{"compound": "Ti(OMe)4 adsorbed on bare α-Al2O3(0001)", "system": "associative (non-dissociative) adsorption at 0.73 nm⁻²", "method": "r2SCAN+rVV10", "remark": "not checked against measurements; counts from the monomer, though the vapour can be largely dimers", "adsorbate binding energy Eb (more negative = stronger binding) [eV]": -5.47}
{"compound": "CH₃CH(CH₃)NC(CH₃)NC(CH₃)CH₃ adsorbed on the Al/Ni termination of NiAl(110)", "method": "RPBE//rev-vdW-DF2", "remark": "the same calculation in rev-vdW-DF2 missed its lab check", "adsorption energy ΔE_ads (exothermic negative) [eV]": 0.37, "E_form (ref. CH₄(g), NH₃(g), H₂(g)) [eV]": 9.69}